| Compound | System | Functional | Remark | Fermi-level-referenced Al 2p binding energy (calibrated with one measured line) [eV] |
|---|---|---|---|---|
| amorphous HfO2 between Ti3AlC(001) electrodes | Al atom (bonded to 8 Ti at 2.85 to 3.13 Å and 1 Hf at 3.30 Å; 1.7 Å from the defect's centre; in the electrode's outer plane) at an O vacancy (1.8 Å into the amorphous HfO2 from the electrode's outer plane) in a stack | LAK ΔSCF on r2SCAN geometries | atoms' shifts narrowly missed their lab check; one small model of the interface; the stack's own moments are left out | 72.49 |
| TiN(001)/a-Al2O3/TiN(001) stack with 5.2 extra O atoms per nm² | Al atom (bonded to 4 O at 1.75 to 1.92 Å; 2.8 Å from the defect's centre; 3.3 Å into the amorphous Al2O3 from the electrode's outer plane) at an O vacancy (1.9 Å into the amorphous Al2O3 from the electrode's outer plane) in a stack | LAK ΔSCF on r2SCAN geometries | atoms' shifts narrowly missed their lab check; one small model of the interface; the stack has a lower, rebuilt form; the oxide's binding energies are probably too high | 74.92 |
| TaN(001)/a-Al2O3/TaN(001) stack with 4.8 extra O atoms per nm² | Al atom (bonded to 5 O at 1.78 to 1.95 Å; 3.3 Å into the amorphous Al2O3 from the electrode's outer plane) in a stack | PBEsol ΔSCF on r2SCAN geometries | atoms' shifts narrowly missed their lab check; one small model of the interface; the stack has a lower, rebuilt form; the oxide's binding energies are probably too high | 75.19 |